r2SCAN run on Ti3PtC2 [#194] finished: λ at the reflectance dip = 440 nm, reflectance at the dip = 42 %
r2SCAN+rVV10 shifted to the HSE06 gap run on Na3Sn2TaSe6 [C2/m] finished: calculated absorption onset energy minus bandgap = 0.13 eV, photon energy hν at the 10 per micron onset of direct absorption = 0.84 eV, maximum theoretical PV efficiency for a 0.5-micrometer-thick absorber (direct absorption only) = 17.8 %
r2SCAN run on NdCr2Si2 [I4/mmm] finished: C11 = 158 GPa, C12 = 67.6 GPa, C13 = 55.8 GPa, C33 = 200 GPa, C44 = 90.1 GPa, C66 = 73.8 GPa
HSE06 run on La5Y3Sb8 [#166] finished: calculated SOC-corrected band gap = 0.00 eV
r2SCAN run on LaIrGa6 [P4/mmm] finished: formation energy = -0.58 eV/atom
r2SCAN+rVV10 run on C15H12N4O2 [P-1] finished: cell volume per atom = 9.1 A^3/atom
r2SCAN+rVV10 run on BaCu2Te2 [#139] finished: number of 5p electrons per tellurium atom in filled states = 5.1, centre of gravity of the occupied Te 5p states with respect to the top of the valence band = -3.43 eV
r2SCAN shifted to the HSE06 gap run on Sr2PH [P21/c] finished: calculated absorption onset energy minus bandgap = 0.16 eV, photon energy hν at the 10 per micron onset of direct absorption = 2.81 eV, α_dir(589 nm) = 0.00 per μm, maximum theoretical PV efficiency for a 0.5-micrometer-thick absorber (direct absorption only) = 12.0 %
r2SCAN run on Y3Pd2 [#127] finished: ρλ product along the least favorable axis = 48.7 ×10⁻¹⁶ Ω m²
r2SCAN run on La2MgAl7 [#115] finished: D(EF) = 0.58 per eV per atom
r2SCAN run on ScSn2 [I41/amd] finished: formation energy = -0.47 eV/atom
r2SCAN run on La2IrPd3Sn4 [#115] finished: formation energy = -0.80 eV/atom
r2SCAN+U shifted to the HSE06 gap run on SrMoSiO5 [#15] finished: refractive index extrapolated to infinite wavelength = 2.45, ε∞ = 5.99, long-wavelength refractive-index anisotropy = 1.367, Δn at 589 nm = 1.271, photon energy hν at the 1 per micron onset of direct absorption = 1.30 eV, calculated absorption onset energy minus bandgap = 0.02 eV
r2SCAN run on ScPt2B [#180] finished: volume-normalised absorption cross-section of a small spherical particle in water over 400–700 nm = 12 μm²/μm³, volume-normalised absorption cross-section of a small spherical particle in water over 700–1350 nm = 4.4 μm²/μm³
r2SCAN run on TaNiIrZn [#216] finished: solar absorptance of an opaque sample = 47 %, daylight transmittance of a 10 nm film = 22 %, average interband ε₂ between 800 and 2500 nm = 50
r2SCAN+U run on BaLu2CuO5 [Pnma] finished: number of 5p electrons per barium atom in filled states = 5.9, centre of gravity of the occupied Ba 5p states with respect to the top of the valence band = -11.01 eV, number of 5d electrons per lutetium atom in filled states = 1.3, centre of gravity of the occupied Lu 5d states with respect to the top of the valence band = -2.94 eV, number of 4f electrons per lutetium atom in filled states = 14, centre of gravity of the occupied Lu 4f states with respect to the top of the valence band = -2.07 eV